Measurements on Cu2CdSnTe4 (I-42m) find a = 6.198, c = 12.256 Å (stannite, 300 K). DFT (r2SCAN) gives Cu2CdSnTe4 (I-42m, no. 121) an a-axis lattice constant of 6.260 Å and a cell parameter along the c axis of 12.36 Å.
DFT (r2SCAN) predicts that BaSc2Ni9 (R-3m, no. 166) (remark: doubtful) has a formation energy per atom of -0.2 eV atom⁻¹.
HSE12 gives a neutral Zn vacancy (next to 1 Ag, 1 Hf and 12 Zn) in HfAgZn14 (Amm2) (32-atom cell) an average DOS within approximately ±0.4 eV of the Fermi level of 0.246 states/eV per atom.
DFT (r2SCAN) predicts that the CuAu-type NbIr (101) surface (9.1 Å thick film) (remark: doubtful: the cell's symmetry or starting geometry may have kept it from a lower structure) has a vertical distance between the film's topmost and bottommost nuclei of 6.841 Å and a closest atom–atom distance of 2.692 Å.